Computed values

- Hf₃N₁₂Sc₈Ta (space group P6₃/mmc, No. 194): r2SCAN volume 11.3 Å³ per atom